Calculated properties

## La4Cu3RhO12 [P21/c, #14], neutral vacancy on the Cu sublattice, Cu-rich
DFT (r2SCAN) results
ΔE_f: 3.01 eV

## Tl7Ru8O28 [R-3m, #166], neutral vacancy on the O sublattice, O-rich
DFT (r2SCAN) results
ΔE_f: 0.11 eV

## Mn2FeRh2Pd2Pb [Pmmn, #59], (001) facet
DFT (r2SCAN) results
surface energy: 0.73 J/m2

## Ta2SbSe2 [P21/m, #11], (100) facet
DFT (r2SCAN) results
remark: on (100), next to Ta
r2SCAN H2(g) dissociative chemisorption barrier: 0.82 eV
E_a(H2* dissociation, r2SCAN): 1.16 eV
r2SCAN transition-state energy for H2 dissociation: 0.82 eV
energy of dissociatively adsorbed H2 with adjacent fragments, using the r²SCAN functional: 0.68 eV

## Co2Th3N5 [Immm, #71]
r2SCAN+rVV10 results
enthalpy of formation: -1.35 eV atom⁻¹

## RbBaScWO6 [F-43m, #216], (100) facet
DFT (r2SCAN) results
E_vac − E_VBM: 4.22 eV

## Ca2Y2HfCO2N2 [P4/nmm, #129]
DFT (r2SCAN) results
bulk modulus K: 156 GPa

## Y5Ni2Sn [I4/mcm], interstitial H
DFT (r2SCAN) results
remark: in a cell of 16 atoms
H–host binding energy for a single guest atom: 1.18 eV
effective volume of one added hydrogen atom: -0.5 Å3

## CoMnO2 [R-3m]
DFT (r2SCAN) results
max. atomic moment: 4.12 μB
saturation magnetisation μ_0M_s: 0.00 T

## Nb3Mo2Ge3C [P63/mcm, #193], (0001) facet
DFT (r2SCAN) results
WF: 4.20 eV

## Zr3TeO8 [P-1, #2], neutral vacancy on the O sublattice
DFT (r2SCAN) results
change in total cell magnetization due to one vacancy: 0.00 μB

## As2S9 [C2221, #20], (100) facet
r2SCAN+rVV10 results
surface energy: 0.15 J/m2